DFT results

| crystal | case | theory | remark | result |
|---|---|---|---|---|
| shorted MFM stack of CoAl(110)/o-Hf0.5Zr0.5O2(001) (Pca21)/CoAl(110) | t_FE = 8 cation layers, ordered alloy, CoAl (CsCl type) strained to match the FE, single domain, abrupt electrode/FE interfaces, P = 0 for cubic fluorite | LDA on r2SCAN+rVV10 geometries | the same calculation in r2SCAN+rVV10 missed its lab check; the electrode is strained by up to 6.9%; sensitive to spin; includes any change in the interface's bonding | n-type SBH difference between polarization states (away from minus toward the electrode) -1.09 eV |
| short-circuited Mo(110)/Hf0.5Zr0.5O2(001)/Mo(110) capacitor with a polar Pca2_1 film | 8 cation planes thick, ordered alloy, bcc Mo strained to fit the film, abrupt single-domain model, polarization counted from cubic fluorite, with Sr in place of all the outermost cations and 1 O removed for each outermost cation at its top interface, at the bottom electrode | LDA on r2SCAN+rVV10 geometries | the same calculation in r2SCAN+rVV10 missed its lab check; includes any change in the interface's bonding | n-type SBH difference between polarization states (away from minus toward the electrode) 0.38 eV |
| short-circuited Pd(001)/wurtzite AlN(0001)/Pd(001) capacitor | t_FE = 8 cation layers, Pd (FCC) strained to match the FE, single domain, abrupt metal/FE interfaces | spin-polarized r2SCAN+rVV10 on geometries relaxed without spin | the same calculation in r2SCAN+rVV10 missed its lab check; includes any change in the interface's bonding | n-type SBH difference between polarization states (away from minus toward the electrode) 0.47 eV |
| a shorted capacitor of tetragonal (P4mm) PbTiO3 (001) between Fe(001) electrodes | 17 cation planes thick, ending in PbO, bcc Fe strained to fit the film, abrupt single-domain model | LDA on r2SCAN+rVV10 geometries | the same calculation in r2SCAN+rVV10 missed its lab check; carriers spilled into the film in r2SCAN+rVV10, so barriers and fields reflect a pinned band edge, not the interface; electrons in the film probably pin an interface's barrier; includes any change in the interface's bonding | n-type SBH difference between polarization states (away from minus toward the electrode) 0.56 eV |
| short-circuited Rh(001)/PbZr0.5Ti0.5O3(001)/Rh(001) capacitor with a tetragonal P4mm film | 16 cation planes thick, ending in (Zr,Ti)O2 below and PbO above, ordered alloy, fcc Rh strained to fit the film, single domain, at the bottom electrode | TASK on r2SCAN+rVV10 geometries | the same calculation in r2SCAN+rVV10 missed its lab check; the electrode is strained by up to 6.0%; an interface reacted; includes any change in the interface's bonding | n-type SBH difference between polarization states (away from minus toward the electrode) 0.87 eV |
| RuAl(001)/KNbO3(001)/RuAl(001) capacitor (P4mm film, Ru-terminated electrodes) under short-circuit boundary conditions | 16 cation planes thick, ending in NbO2 below and KO above, CsCl-type RuAl strained to fit the film, abrupt single-domain model, at the top electrode | TASK on r2SCAN+rVV10 geometries | the same calculation in r2SCAN+rVV10 missed its lab check; the electrode is strained by up to 5.8%; sensitive to the k-mesh; carriers spilled into the film in r2SCAN+rVV10, so barriers and fields reflect a pinned band edge, not the interface; includes any change in the interface's bonding | n-type SBH difference between polarization states (away from minus toward the electrode) 0.48 eV |
| short-circuited Ru(0001)/Hf0.5Zr0.5O2(111)/Ru(0001) capacitor with a polar Pca2_1 film | 6 cation planes thick, ordered alloy, hcp Ru strained to fit the film, abrupt single-domain model, polarization counted from cubic fluorite, with Ge in place of all the outermost cations at its top interface, at the bottom electrode | r2SCAN+rVV10 | this method missed its lab check; includes any change in the interface's bonding | n-type SBH difference between polarization states (away from minus toward the electrode) -0.23 eV; effective charge-screening length l_eff -0.033 angstrom |
| short-circuited TaN(111)/Hf0.5Zr0.5O2(001)/TaN(111) capacitor with a polar Pca2_1 film and Ta-terminated electrodes | single-domain ordered-alloy slab with 10 cation planes, rock-salt-structured TaN strained to match it, abrupt contacts, P = 0 for cubic fluorite | RPBE on r2SCAN+rVV10 geometries | the same calculation in r2SCAN+rVV10 missed its lab check; an electrode reconstructed; includes any change in the interface's bonding | n-type SBH difference between polarization states (away from minus toward the electrode) -0.74 eV |
| short-circuited Pt(111)/wurtzite Al0.67Sc0.33N(0001)/Pt(111) capacitor | 8 cation planes thick, ordered alloy with zigzag chains of the rarer cation, fcc Pt strained to fit the film, abrupt single-domain model, with Sc in place of all the outermost cations at its top interface, at the bottom electrode | RPBE on r2SCAN+rVV10 geometries | the same calculation in r2SCAN+rVV10 missed its lab check; includes any change in the interface's bonding | n-type SBH difference between polarization states (away from minus toward the electrode) -0.13 eV |
| Pca2_1 Hf0.5Zr0.5O2(111) ferroelectric capacitor with Ir(111) electrodes under short-circuit boundary conditions | 6 cation planes thick, ordered alloy, fcc Ir strained to fit the film, abrupt single-domain model, polarization counted from cubic fluorite, with 1 O added for each outermost cation at its top interface, at the top electrode | r2SCAN+rVV10 | this method missed its lab check; includes any change in the interface's bonding | n-type SBH difference between polarization states (away from minus toward the electrode) 0.13 eV; effective charge-screening length l_eff 0.019 angstrom |
| short-circuited W(110)/Hf0.5Zr0.5O2(001)/W(110) capacitor with a polar Pca2_1 film | 8 cation planes thick, ordered alloy, bcc W strained to fit the film, single domain, polarization counted from cubic fluorite, with Ge in place of all the outermost cations at its top interface, at the top electrode | PBEsol with a finer k-mesh on r2SCAN+rVV10 geometries | the same calculation in r2SCAN+rVV10 missed its lab check; an interface reacted; includes any change in the interface's bonding | n-type SBH difference between polarization states (away from minus toward the electrode) 1.23 eV |
| a shorted capacitor of tetragonal (P4mm) PbZr0.5Ti0.5O3 (001) between O-ended RuO2(101) electrodes | 11 cation planes thick, ending in (Zr,Ti)O2, ordered alloy, rutile RuO2 strained to fit the film, abrupt single-domain model | PBEsol with a finer k-mesh on r2SCAN+rVV10 geometries | the same calculation in r2SCAN+rVV10 missed its lab check; the electrode is strained by up to 5.5%; an electrode reconstructed; sensitive to spin; includes any change in the interface's bonding | n-type SBH difference between polarization states (away from minus toward the electrode) 1.04 eV |